DFT results

Calculations on Zn2VO4 (C2/m) with PBEsol+U yield a largest local spin magnetic moment μ_spin of 1.046 Bohr magnetons.